Crystal & Symmetry & System & Theory & Remark & Surface energy [J m-2] \\
\hline
Mg-Ta-Pd compound Mg$_{3}$TaPd$_{4}$ & No. 123 & (110) facet, d$_{slab}$ = 10.3 Å & HSE12s & doubtful: it includes the strain energy of another functional's geometry & 1.3 \\
cadmium mercury zinc telluride CdHgZn$_{3}$Te$_{5}$ & No. 8 & (010) facet, d$_{slab}$ = 8.8 Å & PBEsol+D3(BJ) & doubtful: it includes the strain energy of another functional's geometry & 0.6 \\
S$_{2}$SeSn$_{6}$Te$_{3}$(010) surface & No. 12 & d$_{slab}$ = 12.9 Å & HSE & doubtful: it includes the strain energy of another functional's geometry & 0.1 \\
magnesium silver chloride MgAgCl$_{3}$ & No. 148 & (10-11) facet, d$_{slab}$ = 10.7 Å & r²SCAN & - & 0.3 \\